Crystal & Case & Method & Remark & Result \\
\hline
sapphire (aluminum(III) oxide) & C–Ca defect pair (CAl–CaAl), charge -1, spin 1/2, about C1 symmetry, nucleus: Al with 6 O at 1.80 to 2.10 Å, 3.16 Å from the atom with the most spin & PBEsol on HSE06 geometries & the isotropic part lacks core polarization & ²⁷Al isotropic hyperfine coupling constant 21.6 MHz; ²⁷Al anisotropic hyperfine constant b (A∥ = a + 2b) 1.84 MHz \\
the reaction N2H4* → 2 NH2* on Mo(321) precovered with 3.0 (CH3)3CN per nm² & 1.67 nm² cell & r²SCAN+rVV10//rev-vdW-DF2 & the same calculation in rev-vdW-DF2 missed its lab check on clean surfaces' barriers; the layer has a lower arrangement that the search missed; the layer rearranges into a higher form than its reference, and a lower one may exist; the search may have missed a lower arrangement of the layer & E$_{TS}$ − E$_{IS}$, with the adsorbed reactant as initial state 0.29 eV; reverse barrier referenced to the products adsorbed separately 3.91 eV \\
gas-phase dissociative ionization e⁻ + GaCl2(SMe) → GaCl2 + SMe⁺ (rearranged) + 2 e⁻ & - & CCSD(T)//ωB97X-D3(BJ) & not checked against measurements & thermodynamic threshold energy at 0 K 11.22 eV \\
bare monoclinic HfO2(-111) & Cl atom (bonded to 2 Hf of the surface) of reacted WCl6 (split into Cl5W (on Hf and O) and Cl (on Hf)), coverage 0.76 per nm² & PBEsol ΔSCF on r²SCAN+rVV10 geometries & its lab check passed, but had no case like this; other products may be lower & Cl 2p3/2 binding energy (referenced to the vacuum level of the adsorbate-free surface, calibrated to one measured line) 203.81 eV \\
a-InGaZnO (In:Ga:Zn = 2:3:1) & O atom (neighbours Ga at 1.86 Å (which has 4 O), Ga at 2.09 Å (6 O), In at 2.22 Å (5 O), In at 2.33 Å (5 O); 3.44 Å from the defect) at an O vacancy holding one H (charge -1; as H on metal; the missing O was bonded to 2 In and 2 Ga; nearest metals Ga at 1.8 Å, In at 2.4 Å, Ga at 2.5 Å, In at 3.1 Å and In at 3.3 Å) & HSE06 on r²SCAN geometries & such values missed their lab check; a learned potential made the glass; it may ionize in a larger cell; metals trap two of the electrons, and in HSE06 such forms are almost never as stable as charge +1 & C_Q(¹⁷O) -3.07 MHz; EFG asymmetry parameter η 0.74 \\
atomic N adsorbed on α-cristobalite SiO2(101) with 4.9 Si-H per nm² & θ = 0.61 nm⁻² & RPBE-D3//r²SCAN+rVV10 & not checked against measurements; at best metastable, as a reacted form is lower in r2SCAN+rVV10; a bond of the surface opens & adsorption energy (negative if bound) -0.60 eV; E$_{ad}$ referenced to 0.5 N$_{2}$ 4.45 eV \\
second transition state in the aqueous cleavage of the Si-F bond of Si(OH)3-F by OH⁻ & 1 further explicit water, etchant at 1 mol/L, associative path; at this point: Si-F breaks & B3LYP-D4/C-PCM & - & interatomic distance r(Si-F) for the bond to the departing group 2.261 Å; imag. freq. (abs. value) 175 1/cm \\
interstitial H near the interface of Si3N4 on Si(111) & 1.3 Å into the amorphous Si3N4 from interface 2, bonded to 1 N at charge +1, bonded to 1 N at charge -1, Fermi level at the VBM of Si, against H2 molecules & HSE & one site in one model; not checked against measurements & defect formation energy in charge state +1 -0.33 eV \\